Computed values

r2SCAN+rVV10 gives Y2NiBi4 (#49) a ΔHf of -0.63 eV per atom.
r2SCAN+U predicts that CaAgCoF6 (#19) has a max. atomic moment of 3.12 μ_B, a magnetization of 0.00 T and an energy gain of the FM state over the most stable alternative spin configuration of -1 meV per magnetic atom.